First-principles data

Compound	System	Functional	Remark	Result
Si₂Cl₆* → 2 SiCl₃* on Si-terminated TaSi₂(101̄2) with 7.9 nm⁻² of preadsorbed Cl	cell cross-section 1.53 nm^2	harmonic transition-state theory on optB88-vdW//rev-vdW-DF2	the same calculation in rev-vdW-DF2 missed its lab check on clean surfaces' barriers; the surface itself rearranges; the layer rearranges into a lower form than its reference; an adsorbed state may be short-lived; the barrier may be too high, as the path starts above the reactants' lowest state; counts from the reactant's rearranged layer; the top may be too high, as its layer is in a higher form than the reactant's; may include a further rebuilding of the surface; DFT didn't follow the whole path; may be too fast, as any rise to the separated fragments isn't counted	log10 of the forward rate constant in s⁻¹ (200 °C) -16.6; log10 of the forward rate constant in s⁻¹ (300 °C) -11.7; log10 of the forward rate constant in s⁻¹ (400 °C) -8.3
reaction MoH2(EtCp)2* + O* → MoH2(cyclo[C(CH2CH2)CHCHCHCH])(EtCp)* + OH* on Mo(110) precovered with 9.1 O per nm²	cell cross-section 1.75 nm^2	harmonic transition-state theory on rev-vdW-DF2	this method missed its lab check on clean surfaces' barriers; an adsorbate's ring lies on the surface, and has nearly left its metal; may be too fast, as any rise to the separated fragments isn't counted	log10 of the forward rate constant in s⁻¹ (200 °C, per site at unit coverages) -13.7; log10 of the forward rate constant in s⁻¹ (300 °C, per site at unit coverages) -9.4; log10 of the forward rate constant in s⁻¹ (400 °C, per site at unit coverages) -6.4
HCO_ads → CO_ads + H_ads on aluminum-terminated NiAl(100)	-	harmonic transition-state theory on RPBE//rev-vdW-DF2	-	log10 of the forward rate constant in s⁻¹ (200 °C) -6.3; log10 of the forward rate constant in s⁻¹ (300 °C) -2.8; log10 of the forward rate constant in s⁻¹ (400 °C) -0.4; log10 of the backward rate constant in s⁻¹ (300 °C, per site at unit coverages) 1.7
the reaction Ni(EtCp)2* → Ni(cyclo[C(CHCH3)CHCHCHCH])(EtCp)* + H* on Ni/Si-terminated NiSi(111) precovered with 2.6 H per nm²	1.54 nm² cell	harmonic transition-state theory on rev-vdW-DF2	this method missed its lab check on clean surfaces' barriers; may be too fast, as any rise to the separated fragments isn't counted	log10 of the forward rate constant in s⁻¹ (200 °C) 4.9; log10 of the forward rate constant in s⁻¹ (300 °C) 6.4; log10 of the forward rate constant in s⁻¹ (400 °C) 7.5
the reaction TiF4* + SiI3* → TiF3* + SiFI3* on Si/Ti-terminated Ti5Si3(0001)	-	harmonic transition-state theory on optB88-vdW//rev-vdW-DF2	the same calculation in rev-vdW-DF2 missed its lab check on barriers; the program warned about an electronic state	log10 of the forward rate constant in s⁻¹ (200 °C, per site at unit coverages) -6.4; log10 of the forward rate constant in s⁻¹ (300 °C, per site at unit coverages) -3.0; log10 of the forward rate constant in s⁻¹ (400 °C, per site at unit coverages) -0.6; log10 of the backward rate constant in s⁻¹ (300 °C, per site at unit coverages) 11.0
reaction NiCp(NO)* → Ni(Cp)* + NO* on Ni-terminated δ-Ni2Si(100) (axes b < a < c) precovered with 4.8 I per nm²	cell cross-section 1.05 nm^2	harmonic transition-state theory on RPBE//rev-vdW-DF2	no saddle was found on the path; may be too fast, as any rise to the separated fragments isn't counted; the reactant is unbound in this method, so this means little	log10 of the forward rate constant in s⁻¹ (200 °C) 11.4; log10 of the forward rate constant in s⁻¹ (300 °C) 11.9; log10 of the forward rate constant in s⁻¹ (400 °C) 12.2
the reaction Si3H8* → SiH3SiH2* + SiH3* on Co/Si-terminated CoSi(100) precovered with 3.4 CH2CHCH2 per nm²	1.17 nm² cell	harmonic transition-state theory on rev-vdW-DF2	this method missed its lab check on clean surfaces' barriers; the layer rearranges into a higher form than its reference, and a lower one may exist; it may split as it lands; the barrier may be far too high, as the path may not begin at the reactant's lowest pose; a lower path, on which other bonds change too, may exist	log10 of the forward rate constant in s⁻¹ (200 °C) -12.9; log10 of the forward rate constant in s⁻¹ (300 °C) -8.7; log10 of the forward rate constant in s⁻¹ (400 °C) -5.7
H₂O(a) → OH(a) + H(a) on the Ir(211) surface with a preadsorbed fluorine density of 14.6 atoms/nm²	cell cross-section 1.09 nm^2	harmonic transition-state theory on RPBE//rev-vdW-DF2	the layer has a lower arrangement that the search missed; the barrier may be too high, as the path starts above the reactants' lowest state; the layer rearranges into a higher form than its reference, and a lower one may exist	log10 of the forward rate constant in s⁻¹ (200 °C) -18.3; log10 of the forward rate constant in s⁻¹ (300 °C) -12.8; log10 of the forward rate constant in s⁻¹ (400 °C) -8.9; log10 of the reaction probability per collision from the gas (300 °C, if the layer doesn't block it) -18.2
the reaction cyclo[CCH(O)CH2CH2CHCHCH2CH2]* → cyclo[CCH(O)CH2CH2CCHCH2CH2]* + H* on Rh(100)	-	harmonic transition-state theory on r2SCAN+rVV10//rev-vdW-DF2	the same calculation in rev-vdW-DF2 missed its lab check on barriers	log10 of the forward rate constant in s⁻¹ (200 °C) 11.8; log10 of the forward rate constant in s⁻¹ (300 °C) 12.1; log10 of the forward rate constant in s⁻¹ (400 °C) 12.2; log10 of the backward rate constant in s⁻¹ (300 °C, per site at unit coverages) 7.6
reaction Ru(CH2CHCHCH2)(PhEt)* → Ru(CH2CHCHCH2)* + PhEt* on Ru(10-15) precovered with 1.2 PhEt per nm²	1.69 nm² cell, PhEt: ethylbenzene	harmonic transition-state theory on r2SCAN+rVV10//rev-vdW-DF2	the same calculation in rev-vdW-DF2 missed its lab check on clean surfaces' barriers; an adsorbate's ring lies on the surface, and has nearly left its metal; the barrier may be too high, as the path starts above the reactants' lowest state; the saddle has no imaginary mode on a rigid slab; may be too fast, as any rise to the separated fragments isn't counted	log10 of the forward rate constant in s⁻¹ (200 °C) 0.5; log10 of the forward rate constant in s⁻¹ (300 °C) 2.6; log10 of the forward rate constant in s⁻¹ (400 °C) 4.1
dissociation of adsorbed SiBrI₂ into adsorbed SiI₂ and Br on Mo/Si-terminated tetragonal MoSi₂(110)	-	harmonic transition-state theory on rev-vdW-DF2	this method missed its lab check on barriers	log10 of the forward rate constant in s⁻¹ (200 °C) 9.0; log10 of the forward rate constant in s⁻¹ (300 °C) 9.6; log10 of the forward rate constant in s⁻¹ (400 °C) 10.0; log10 of the backward rate constant in s⁻¹ (300 °C, per site at unit coverages) 8.1
Rh(CO)₂* → Rh(CO)* + CO* over RhAl(110) terminated by Al and Rh, Al(CH₃) precoverage 5.9 nm⁻²	cell cross-section 1.01 nm^2	harmonic transition-state theory on RPBE//rev-vdW-DF2	the saddle has no imaginary mode on a rigid slab	log10 of the forward rate constant in s⁻¹ (200 °C) 6.8; log10 of the forward rate constant in s⁻¹ (300 °C) 7.8; log10 of the forward rate constant in s⁻¹ (400 °C) 8.6